Crystal & Space group & Case & Theory & Remark & Result \\
\hline
cobalt dioxide (CoO₂) & P3̄m1, no. 164 & - & hybrid DFT (HSE06) & - & calculated layer band gap 2.50 eV \\
SnₓSi₁₋ₓO₂ (x = 0.929) & P4₂/mnm, no. 136 & randomly substituted solid solution & DFT (r2SCAN) & - & formation energy -1.91 eV/atom \\
monoclinic zirconia & - & interstitial fluorine & PBE0 & F_i(+1) can rearrange into a lower defect; the host may rearrange around F_i(0); F_i can rearrange into a lower defect & transition level above valence band (+1/0) 0.90 eV \\
rock-salt SrS & Fm-3m & O on S's site & r2SCAN+rVV10 with HSE06 band edges & - & unpaired electrons (charge +1) 1; unpaired electrons (charge 0) 0.00 \\
diamond cubic silicon & Fd3̄m, no. 227 & complex formed by interstitial lithium and interstitial oxygen & hybrid DFT (HSE06) & shallow levels aren't counted & only stable charge 1 e \\
Y5Cu3 & P4/mmm & (101) surface, ending in Cu over Cu & DFT (r2SCAN) & - & work function 3.77 eV \\
LaSiBO₅ stillwellite & P3₁, no. 144 & substitutional phosphorus on the silicon site, growth conditions most conducive to defect formation & r2SCAN with HSE06 band edges & - & formation energy with Fermi level in mid gap 0.46 eV \\
brannerite-type zinc metavanadate & C2/m, no. 12 & antisite vanadium on the zinc sublattice & r2SCAN with HSE06 band edges & - & transition level above valence band (+3/+2) 1.67 eV; transition level below conduction band (+3/+2) 2.15 eV; transition level above valence band (+2/+1) 1.97 eV; transition level below conduction band (+2/+1) 1.84 eV; transition level above valence band (+1/0) 2.87 eV; transition level below conduction band (+1/0) 0.95 eV \\
Li2CdSiS4 & Pmn21 & (110) surface, ending in Cd over S, from the bulk band edges & hybrid DFT (HSE06) & - & electron affinity 2.76 eV \\
Ir₃InBa₄O₁₂ & C2/m, no. 12 & (201̄) facet, outermost layer Ba, subsurface O & DFT (r2SCAN) & - & work function 3.33 eV \\
InTi₃N & Cmmm, no. 65 & (100) facet, outermost layer TiIn, subsurface Ti & DFT (r2SCAN) & - & work function 3.91 eV \\
AgMn3Cr8S16 & R3m & (10-11) surface, ending in S over S, Mn, 2 Cr (out of 3 Cr) and Ag & DFT (r2SCAN) & - & work function 5.44 eV \\